Simulation summary

* orthorhombic Cs2TeBr3Cl3 (Fmm2): HSE06@PBE calculated band-gap energy 2.84 eV
* tetragonal LiBeP(100) surface (P4/nmm), film thickness 3.6 Å: DFT-PBE surface energy per unit area 0.65 J m-2